RPBE run on a regular Hf-O bond near the interface of amorphous HfO2 on monolayer WSe2, 2.4 Å into the amorphous HfO2 from interface 1, total charge 0, reaction: Hf-O + H2O → Hf-OH + H-O (remark: one path at one site in one model; the end is hardly a minimum; the products have a lower arrangement; not checked against measurements) finished: energy of the final state with respect to the neutral site plus free H2O = 1.14 eV
PBEsol ΔSCF on r²SCAN+rVV10 geometries run on hydroxylated m-HfO2(-111) with terminal and bridging OH coverages of 2.3 and 2.3 nm⁻², C atom (bonded to 2 H, N and C; one of 4 alike) of intact adsorbed Hf(NEtMe)4, surface concentration Γ = 0.76 nm⁻² (remark: not checked against measurements) finished: C 1s XPS peak shift in binding energy, referenced to C with bonds to 2 H, N and C in Hf(NEtMe)4 vapour = -0.58 eV
ωB97X-D3(BJ) run on gaseous Mo(OSiH2OSiH2OH)(OH)Cl4 finished: permanent electric dipole moment (μ) = 4.31 D
HSE run on HfNi3 (#166), geometry optimized at the r²SCAN level finished: v_F (Fermi-surface average) = 5.37 ×10⁵ m/s
r²SCAN+rVV10//rev-vdW-DF2 run on Sc(C2H4)I2(a) → ScI2(a) + C2H4(a), Al3Sc(111), Al/Sc termination (remark: this method puts whole depositions too far uphill) finished: ΔE of reaction with adsorbates at infinite separation = 0.01 eV
rev-vdW-DF2 run on clean monoclinic WO3(001), ordered monolayer of the carboxylic acid C5H10O2 (R-COOH → RCOO* + H*, R = butyl, H* on a surface anion), molecules packed at 1.84 per nm², 1 to a cell (remark: not checked against measurements; protons moved, so the layer isn't quite the equation's product) finished: average reaction energy per adsorbate (uncoated surface and gas as reference, negative = favourable) = -1.56 eV, ΔE_rxn per unit area (vs uncoated surface + gas, negative if exothermic) = -2.9 eV/nm²
r²SCAN run on CsCl-type NiAl(210), Ni termination, smooth bare surface, 1×1 surface unit cell (remark: not checked against measurements) finished: fraction of electrons reflected into a different band = 0.11
r²SCAN+rVV10 run on an adatom of O on free-standing monolayer 1T-PtS2 (remark: not checked against measurements) finished: formation energy of the neutral defect relative to gas-phase O2 = -0.98 eV
HSE run on Dy-doped wurtzite AlN with Dy on 4.17% of cation sites, stress-free, Al46Dy2N48 SQS supercell, one configuration finished: longitudinal bulk acoustic wave velocity along the c axis, open circuit = 10.26 km/s
r²SCAN run on N on O's site in amorphous Ga2O3, charge +1, as N bonded to an O, with O bonded to Ga at 1.92 Å, and N bonded to Ga at 1.89 Å, Ga at 1.92 Å, Ga at 2.08 Å (remark: a learned potential made the glass) finished: O–N distance = 1.538 Å, ω_max of the defect (harmonic, host fixed) = 781 cm⁻¹, q_Bader of that O = -0.82 e, q_Bader of that N = -0.98 e
ωB97M-V//ωB97X-D3(BJ) run on the gas-phase dissociative electron attachment e⁻ + c-C5HF7 → C5HF6 (SMILES F[C]1C(F)=CC(F)(F)C1(F)F) + F⁻, parent molecule: 1,3,3,4,4,5,5-heptafluorocyclopentene (remark: not checked against measurements) finished: thermodynamic energy threshold E_thr at 0 K = 1.16 eV
r²SCAN ΔSCF on r²SCAN+rVV10 geometries run on clean (111) surface of copper, surface Cu atom (bonded to 9 Cu, and to C of the adsorbate; 0.1 Å above the adsorbate-free surface's top heavy atom; one of 3 alike) beside reacted Fe(CO)5 (split into C4FeO4 (on Cu) and CO (on Cu)), surface concentration Γ = 1.14 nm⁻² (remark: its lab check passed, but had no case like this; other products may be lower) finished: BE(Cu 2p3/2) relative to the Fermi edge with single-line experimental calibration = 933.01 eV, ΔBE(Cu 2p3/2) vs. the substrate peak = 0.21 eV, Cu 2p3/2 XPS shift due to initial-state effects, measured from the substrate's own peak = 0.29 eV, core-hole screening contribution to the Cu 2p3/2 BE shift relative to the substrate signal = -0.08 eV